Simulation summary

| Crystal | Space group | Case | Theory | Remark | Result |
|---|---|---|---|---|---|
| LaPtGe2 | Cmcm | (001) surface, 11.0-Å-thick slab | DFT-r2SCAN | - | density of electronic states g(E) within roughly 0.2 eV on either side of the Fermi level 0.508 states/eV per atom |
| MgRh2Zn2 | - | film with its surfaces parallel to the (100) planes, with a thickness of about 14 Å, orientation given in the ordered crystal's own axes | vdW-DF3-opt1 | - | density of electronic states g(E) within roughly 0.2 eV on either side of the Fermi level 0.457 states/eV per atom |
| Mg4La3 | I4/mmm | - | DFT-r2SCAN | - | density of electronic states g(E) within roughly 0.2 eV on either side of the Fermi level 0.914 states/eV per atom |
| V2FePt6 | P-62m | (10-10) surface, 6.4-Å-thick slab | HSE12s | not the ground state | density of electronic states g(E) within roughly 0.2 eV on either side of the Fermi level 0.416 states/eV per atom; spin polarization P close to the Fermi level 3.59 %; maximum site-projected spin moment 3.755 μB |
| Sr8Ag | I4/mmm | (101) surface, 8.4 Å film | DFT-PBEsol | doubtful | density of electronic states g(E) within roughly 0.2 eV on either side of the Fermi level 1.180 states/eV per atom |
| Zr2Si | I4/mmm | (100) surface, 3.9-Å-thick slab | DFT-r2SCAN | - | density of electronic states g(E) within roughly 0.2 eV on either side of the Fermi level 1.246 states/eV per atom |
| Pd2AsSe | P2_1/c | (001) surface, 8.5-Å-thick slab | r²SCAN+rVV10 | - | density of electronic states g(E) within roughly 0.2 eV on either side of the Fermi level 0.427 states/eV per atom |
| Ba4AsP | P4/mmm | (101) surface, 17.6-Å-thick slab | WC | - | density of electronic states g(E) within roughly 0.2 eV on either side of the Fermi level 0.696 states/eV per atom |
| Nb4W3 | - | film with its surfaces parallel to the (0001) planes, ≈13-Å-thick layer, film plane {111} in the underlying cubic frame, outermost W exchanged for V | mBEEF | doubtful: the result may owe much to the strain of another method's geometry | density of electronic states g(E) within roughly 0.2 eV on either side of the Fermi level 0.746 states/eV per atom; spin polarization P close to the Fermi level 2.74 %; maximum site-projected spin moment 1.831 μB |
| La2PdAl2 | C2/m | (001) surface, 9.2 Å film | rev-vdW-DF2 | - | density of electronic states g(E) within roughly 0.2 eV on either side of the Fermi level 1.008 states/eV per atom |
| MgSc3In2 | P4/mmm | - | DFT-r2SCAN | - | density of electronic states g(E) within roughly 0.2 eV on either side of the Fermi level 0.682 states/eV per atom |
| SrCu2Sn | R-3m | (11-20) surface, 6.7-Å-thick slab | DFT-r2SCAN | - | density of electronic states g(E) within roughly 0.2 eV on either side of the Fermi level 0.484 states/eV per atom |
| VAl5 | P6_322 | (10-10) surface, 8.4-Å-thick slab | DFT-PBEsol | - | density of electronic states g(E) within roughly 0.2 eV on either side of the Fermi level 0.625 states/eV per atom; spin polarization P close to the Fermi level -7.22 %; maximum site-projected spin moment 1.955 μB |
| Zr5GaSn2 | I4/mcm | (100) surface, 11.1 Å film | DFT-PBEsol | - | density of electronic states g(E) within roughly 0.2 eV on either side of the Fermi level 1.048 states/eV per atom |
| NaFeP | P4/nmm | (101) surface, 13.1 Å film | DFT-PBEsol | - | density of electronic states g(E) within roughly 0.2 eV on either side of the Fermi level 0.556 states/eV per atom; spin polarization P close to the Fermi level -10.53 %; maximum site-projected spin moment 1.447 μB |
| Zr2Co3Si4 | Cmce | (110) surface, 9.6-Å-thick slab | DFT (LDA) | - | density of electronic states g(E) within roughly 0.2 eV on either side of the Fermi level 0.737 states/eV per atom |
| AuAgIn | P4/nmm | - | DFT-r2SCAN | - | density of electronic states g(E) within roughly 0.2 eV on either side of the Fermi level 0.317 states/eV per atom |
| Ir3Zn | I4/mmm | - | vdW-DF3-opt2 | - | density of electronic states g(E) within roughly 0.2 eV on either side of the Fermi level 0.556 states/eV per atom; average Fermi velocity 4.674 10⁵ m/s |
| Hf6Si2P | P-62m | (10-10) surface, 6.2-Å-thick slab | DFT-HSE06 | - | density of electronic states g(E) within roughly 0.2 eV on either side of the Fermi level 0.815 states/eV per atom |
| Au4In | I4/m | (100) surface, 9.9 Å film | DFT-r2SCAN | - | density of electronic states g(E) within roughly 0.2 eV on either side of the Fermi level 0.286 states/eV per atom |
| TaNbMoMn | P4mm | - | r²SCAN+rVV10 | - | density of electronic states g(E) within roughly 0.2 eV on either side of the Fermi level 0.685 states/eV per atom; average Fermi velocity 4.659 10⁵ m/s |
| Mg2Ir2Al | Immm | - | v2-sregTM | - | density of electronic states g(E) within roughly 0.2 eV on either side of the Fermi level 0.399 states/eV per atom |
| Ni3Si4 | C2/m | (010) surface, 3.6-Å-thick slab | AM05 | - | density of electronic states g(E) within roughly 0.2 eV on either side of the Fermi level 0.424 states/eV per atom |
| Sc2MoMn | P4mm | (110) surface, 6.4 Å film | DFT-HSE06 | - | density of electronic states g(E) within roughly 0.2 eV on either side of the Fermi level 0.614 states/eV per atom |